compound & space group & case & theory & result & measured \\
\hline
hcp Cu & - & under biaxial strain of -2% in the (0001) plane & PBEsol & a-axis lattice constant 2.464 Å; c-axis lattice parameter 4.204 Å; mass density 9.550 g/cm3; average distance from each atom to its closest neighbor 2.464 Å; d_min(Cu–first shell) 2.464 Å; longest Cu bond length in the first coordination shell 2.538 Å & unstrained Cu (cubic, Fm-3m): density 8.93 g/cm³ (298 K) \\
Ni4Al2BiSb & Pm & - & LDA & mean density of states in a window of roughly ±0.2 eV centred on EF 0.400 states/eV per atom & - \\